DFT results

(110) β-cobalt metal surface, 3.7 Å film
functional: PBEsol
mean nearest-neighbour distance: 2.300 Å
slab thickness between the outermost nuclei: 2.251 Å
closest atom–atom distance: 2.250 Å

beryllium cadmium tin phosphide BeCdSn2P4 (I-4), (100) face, 14.2 Å film
functional: r2SCAN
mean nearest-neighbour distance: 2.319 Å
slab thickness between the outermost nuclei: 13.42 Å
closest atom–atom distance: 2.077 Å

Na-Bi compound NaBi (P4/mmm), (110) face, 9.6 Å film
functional: r2SCAN
mean nearest-neighbour distance: 3.261 Å
slab thickness between the outermost nuclei: 7.640 Å
closest atom–atom distance: 3.159 Å

(100) AlB2N2P surface (Imm2), 5.1 Å film
functional: PBEsol
mean nearest-neighbour distance: 1.553 Å
slab thickness between the outermost nuclei: 7.186 Å
closest atom–atom distance: 1.328 Å